compound & space group & theory & remark & excess enthalpy over a mechanical mixture of Pbcn WO$_{2}$ and Pbcn TiO$_{2}$ [meV atom⁻¹] \\
\hline
WTiO$_{4}$ & Pnc2 & SCAN & doubtful: it includes the strain energy of another functional's geometry & 123.4 \\